Computed values

crystal; case; functional; nitrogen-14 hyperfine interaction tensor eigenvalue closest to zero [MHz]; ¹⁴N principal hyperfine coupling constant (middle by magnitude) [MHz]; ¹⁴N hyperfine A-tensor eigenvalue with the largest absolute value [MHz]; core polarisation term of the ¹⁴N isotropic HFCC [MHz]
GaN; (In_Ga + Zn_Ga) complex, charge 0, spin 1/2, about Cs symmetry, nucleus: N with 2 Ga at 1.91 Å, 1 Zn at 1.98 Å and 1 In at 2.12 Å, 3.16 Å from the atom with the most spin; HSE06; 0.48; 0.59; 23.8; -7.90